isolated neutral P–Cr diatomic system, lowest electronic state found, head-on collision, vs. center-of-mass energy by scalar-relativistic PBE0 (remark: not checked against measurements) -> r_min(E = 1 eV) 1.666 angstrom, r_min(E = 3 eV) 1.573 angstrom, r_min(E = 10 eV) 1.393 angstrom, r_min(E = 30 eV) 1.165 angstrom, r_min(E = 100 eV) 0.908 angstrom, r_min(E = 300 eV) 0.687 angstrom
isolated neutral Sc–Re diatomic system, lowest electronic state found, head-on collision, vs. center-of-mass energy by scalar-relativistic CCSD(T) (remark: not checked against measurements; lacks spin-orbit coupling, which matters here; less sure, as one determinant describes the pair poorly) -> r_min(E = 1 eV) 1.740 angstrom, r_min(E = 3 eV) 1.642 angstrom
isolated neutral Pd–Ta diatomic system, lowest electronic state found, head-on collision, vs. center-of-mass energy by scalar-relativistic ωB97M-V (remark: not checked against measurements; lacks spin-orbit coupling, which matters here) -> r_min(E = 1 eV) 1.857 angstrom, r_min(E = 3 eV) 1.767 angstrom, r_min(E = 10 eV) 1.605 angstrom, r_min(E = 30 eV) 1.411 angstrom, r_min(E = 100 eV) 1.171 angstrom
isolated neutral Se–Cs diatomic system, lowest electronic state found, head-on collision, vs. center-of-mass energy by scalar-relativistic r2SCAN (remark: not checked against measurements) -> r_min(E = 1 eV) 2.143 angstrom, r_min(E = 3 eV) 2.028 angstrom, r_min(E = 10 eV) 1.804 angstrom, r_min(E = 30 eV) 1.535 angstrom, r_min(E = 100 eV) 1.219 angstrom, r_min(E = 300 eV) 0.936 angstrom
isolated neutral In–Hf diatomic system, lowest electronic state found, head-on collision, vs. center-of-mass energy by scalar-relativistic ωB97M-V (remark: not checked against measurements; lacks spin-orbit coupling, which matters here) -> r_min(E = 1 eV) 2.218 angstrom, r_min(E = 3 eV) 2.062 angstrom, r_min(E = 10 eV) 1.808 angstrom, r_min(E = 30 eV) 1.535 angstrom, r_min(E = 100 eV) 1.228 angstrom
an isolated pair of neutral Ti and Kr atoms, lowest electronic state found, head-on collision, by centre-of-mass energy by scalar-relativistic Hartree-Fock (remark: not checked against measurements) -> r_min(E = 1 eV) 2.639 angstrom, r_min(E = 3 eV) 2.155 angstrom, r_min(E = 10 eV) 1.759 angstrom, r_min(E = 30 eV) 1.425 angstrom, r_min(E = 100 eV) 1.077 angstrom, r_min(E = 300 eV) 0.813 angstrom
isolated neutral Pd–Re diatomic system, lowest electronic state found, head-on collision, vs. center-of-mass energy by scalar-relativistic LDA (remark: not checked against measurements) -> r_min(E = 300 eV) 0.955 angstrom, r_min(E = 1000 eV) 0.728 angstrom, r_min(E = 3000 eV) 0.536 angstrom
an isolated pair of neutral S and Zn atoms, lowest electronic state found, head-on collision, by centre-of-mass energy by scalar-relativistic CCSD(T) (remark: not checked against measurements) -> r_min(E = 1 eV) 1.663 angstrom, r_min(E = 3 eV) 1.568 angstrom, r_min(E = 10 eV) 1.390 angstrom, r_min(E = 30 eV) 1.168 angstrom, r_min(E = 100 eV) 0.902 angstrom, r_min(E = 300 eV) 0.693 angstrom
isolated neutral Cs–Ir diatomic system, lowest electronic state found, head-on collision, vs. center-of-mass energy by scalar-relativistic Hartree-Fock (remark: not checked against measurements; lacks spin-orbit coupling, which matters here) -> r_min(E = 3 eV) 2.118 angstrom, r_min(E = 10 eV) 1.812 angstrom, r_min(E = 30 eV) 1.556 angstrom, r_min(E = 100 eV) 1.278 angstrom
isolated neutral Tc–Cs diatomic system, lowest electronic state found, head-on collision, vs. center-of-mass energy by scalar-relativistic LDA (remark: not checked against measurements) -> r_min(E = 1000 eV) 0.714 angstrom, r_min(E = 3000 eV) 0.515 angstrom
isolated neutral Mo–Xe diatomic system, lowest electronic state found, head-on collision, vs. center-of-mass energy by scalar-relativistic PBE0 (remark: not checked against measurements) -> r_min(E = 1 eV) 2.541 angstrom, r_min(E = 3 eV) 2.235 angstrom, r_min(E = 10 eV) 1.875 angstrom, r_min(E = 30 eV) 1.580 angstrom, r_min(E = 100 eV) 1.264 angstrom, r_min(E = 300 eV) 0.980 angstrom
isolated neutral Sc–Ir diatomic system, lowest electronic state found, head-on collision, vs. center-of-mass energy by scalar-relativistic Hartree-Fock (remark: not checked against measurements) -> r_min(E = 300 eV) 0.849 angstrom, r_min(E = 1000 eV) 0.629 angstrom, r_min(E = 3000 eV) 0.4476 angstrom